| formula | symmetry | functional | energy width ΔE of the transparent range above the lowest plasmon resonance [eV] | energy width of the hyperbolic regime [eV] | chroma | color coordinate L* | CIELAB a* | b* value |
|---|---|---|---|---|---|---|---|---|
| Ta2Si2CN4 | P-3m1 | r2SCAN+rVV10 | 0.00 | 1.52 | 6 | 57 | -1 | -6 |
| AlZnLi2 | F-43m | r2SCAN | 0.20 | 0.00 | 42 | 57 | 31 | -29 |